Q: What does r2SCAN give for ordered LiSn0.5Ge0.5S2 (I-42m, tetragonal)?
A: The net magnetic moment is 0.00 μB per atom.

Q: What does PBEsol give for ReB6 (P-6m2, hexagonal)?
A: The net magnetic moment is 0.00 μB per atom.

Q: What does r2SCAN give for CaYPd4Au2 (P4/mmm)?
A: The net magnetic moment is 0.00 μB per atom.

Task: estimate the r2SCAN result for CdZnTe2 (P-4m2).
Answer: net magnetic moment 0.00 μB per atom

Task: estimate the r2SCAN result for BP5 (Amm2, orthorhombic).
Answer: net magnetic moment 0.00 μB per atom

Task: estimate the PBEsol result for Lu2YCu (P4/mmm, tetragonal).
Answer: net magnetic moment 0.00 μB per atom

Task: estimate the r2SCAN+rVV10 result for PtTeI (Pmmn).
Answer: net magnetic moment 0.00 μB per atom

Q: What does PBEsol give for Ti2TcH2 (I4/mmm, tetragonal)?
A: The net magnetic moment is 0.00 μB per atom.

Task: estimate the PBEsol result for RbBiTi2O6 (P4mm, tetragonal).
Answer: net magnetic moment 0.00 μB per atom

Task: estimate the r2SCAN result for Li3MgB5 (P-3m1, trigonal).
Answer: net magnetic moment 0.00 μB per atom

Q: What does r2SCAN+rVV10 give for BiCrS3 (R3c, rhombohedral)?
A: The net magnetic moment is 0.60 μB per atom.

Task: estimate the PBEsol result for YRu3Si2 (P6/mmm, hexagonal).
Answer: net magnetic moment 0.00 μB per atom

Q: What does vdW-DF3-opt2 give for InOBr (indium oxybromide) (P4/nmm, tetragonal)?
A: The net magnetic moment is 0.00 μB per atom.

Q: What does PBE give for Rb2Ba4O (F-43m, cubic)?
A: The net magnetic moment is 0.18 μB per atom.

Task: estimate the r2SCAN result for CaNb2S4 (Pbcm, orthorhombic).
Answer: net magnetic moment 0.00 μB per atom

Task: estimate the r2SCAN result for Lu2Fe2Ga (Immm, orthorhombic).
Answer: net magnetic moment 0.00 μB per atom

Q: What does r2SCAN give for ThIrSb (Pnma)?
A: The net magnetic moment is 0.00 μB per atom.

Task: estimate the r2SCAN result for SrHf2TaS6 (C2/m, monoclinic).
Answer: net magnetic moment 0.00 μB per atom

Task: estimate the r2SCAN result for LaYAu4Tl2 (R-3m).
Answer: net magnetic moment 0.00 μB per atom

Task: estimate the r2SCAN+D4 result for BiCdO2Br (Cmcm).
Answer: net magnetic moment 0.00 μB per atom

Task: estimate the r2SCAN+rVV10 result for Lu2BiThO4 (P4/mmm, tetragonal).
Answer: net magnetic moment 0.00 μB per atom

Task: estimate the PBEsol result for Li2MoOsAl4 (P4/mmm).
Answer: net magnetic moment 0.00 μB per atom

Task: estimate the r2SCAN+D3 result for Li2NH (Pmmn).
Answer: net magnetic moment 0.00 μB per atom

Task: estimate the r2SCAN+rVV10 result for BaAg2Se2 (I4_1/amd, tetragonal).
Answer: net magnetic moment 0.00 μB per atom